{"compound": "NdYCu2O4", "space_group": "P-3m1", "method": "r²SCAN", "in-plane (ab) hole effective mass [m_0]": 3.6, "hole effective mass along c [m_0]": 4.6}
{"compound": "C22H16Cd2N6O8", "space_group": "P-1", "method": "r²SCAN+rVV10", "hole mass 12° off the a-axis [m_0]": 4.2, "m_h at 13° to the (001) plane normal [m_0]": 6.8}
{"compound": "C22H32CdN12O10", "space_group": "P-1", "method": "r²SCAN+rVV10", "hole eff. mass (12° from [111]) [m_0]": 7.6, "hole eff. mass (4° from [01−1]) [m_0]": 12, "hole mass 19° off the a-axis [m_0]": 31}
{"compound": "CaV2O4", "space_group": "P21/m", "method": "r²SCAN+U", "hole mass 15° off the c-axis [m_0]": 2.0, "hole effective mass m_h* at 15° from the (100) normal [m_0]": 5.7}
{"compound": "AgPSe4", "space_group": "P-1", "method": "r²SCAN+rVV10", "hole mass 16° off the (010) normal [m_0]": 1.1, "hole mass 17° off the a-axis [m_0]": 2.6, "hole eff. mass (20° from [101]) [m_0]": 4.2}
{"compound": "KScSe4", "space_group": "P4/nbm", "method": "r²SCAN+rVV10", "in-plane (ab) hole effective mass [m_0]": 0.29}
{"compound": "Sr2MgIrO6", "space_group": "I4/m", "method": "r²SCAN", "in-plane (ab) hole effective mass [m_0]": 1.7}
{"compound": "NaHg2AcF8", "space_group": "P2/m", "method": "r²SCAN", "hole eff. mass (b direction) [m_0]": 8.1, "hole eff. mass (6° from [101]) [m_0]": 13, "hole mass 27° off the a-axis [m_0]": 18}